Calculated properties

clean W(110), ordered monolayer of the carboxylic acid C9H18O2 (R-COOH → RCOO* + ½ H2, R = octyl), 4.04 molecules per square nanometre, with 2 in the computational cell
functional: rev-vdW-DF2
remark: a carboxylate has bent over, and binds through its carbon too
count of tail torsion angles in the gauche state: 0 per cell
average number of bonds between adsorbate and surface, Nb: 4 per molecule
mean O_ads–W_surf bond length: 2.15 Å
mean C_ads–W_surf bond length: 2.49 Å

bare α-Al2O3(0001), ordered monolayer of the amine C12H27N (R-NH2 → RNH2*, R = dodecyl), 2.56 molecules per nm², 1 per cell
functional: rev-vdW-DF2
count of tail torsion angles in the gauche state: 0 per cell
average number of bonds between adsorbate and surface, Nb: 1 per molecule
adsorbate–surface N–Al bond length: 1.97 Å

clean Cu(100), ordered monolayer of the thiol C18H38S (R-SH → RS* + ½ H2, R = octadecyl), 4.51 molecules per square nanometre, with 2 in the computational cell
functional: rev-vdW-DF2
remark: without the metal adatoms that real thiolates bind
count of tail torsion angles in the gauche state: 0 per cell
average number of bonds between adsorbate and surface, Nb: 4 per molecule
mean S_ads–Cu_surf bond length: 2.35 Å

bare Au(111), ordered monolayer of the phosphonic acid C8H19O3P (R-PO(OH)2 → RPO3H* + ½ H2, R = octyl), 3.43 molecules per nm², 1 per cell
functional: rev-vdW-DF2
remark: without the herringbone reconstruction
count of tail torsion angles in the gauche state: 0 per cell
average number of bonds between adsorbate and surface, Nb: 2 per molecule
mean O_ads–Au_surf bond length: 2.28 Å

bare (-111) surface of the monoclinic polymorph of HfO₂, ordered monolayer of the carboxylic acid C5H10O2 (R-COOH → RCOO* + H*, R = butyl, H* on a surface anion), 2.29 molecules per square nanometre, with 1 in the computational cell
functional: rev-vdW-DF2
count of tail torsion angles in the gauche state: 0 per cell
average number of bonds between adsorbate and surface, Nb: 2 per molecule
mean O_ads–Hf_surf bond length: 2.19 Å

pristine anatase TiO₂(101), ordered monolayer of the thiol C12H26S (R-SH → RS* + H*, R = dodecyl, H* on a surface anion), 5.17 molecules per square nanometre, with 2 in the computational cell
functional: rev-vdW-DF2
remark: protons moved, so the layer isn't quite the equation's product
count of tail torsion angles in the gauche state: 0 per cell
average number of bonds between adsorbate and surface, Nb: 1 per molecule
mean S_ads–Ti_surf bond length: 2.60 Å

clean Mo(110), ordered monolayer of the carboxylic acid C13H26O2 (R-COOH → RCOO* + ½ H2, R = dodecyl), 4.77 molecules per square nanometre, with 1 in the computational cell
functional: rev-vdW-DF2
remark: a carboxylate has bent over, and binds through its carbon too
count of tail torsion angles in the gauche state: 0 per cell
average number of bonds between adsorbate and surface, Nb: 6 per molecule
mean O_ads–Mo_surf bond length: 2.17 Å
mean C_ads–Mo_surf bond length: 2.45 Å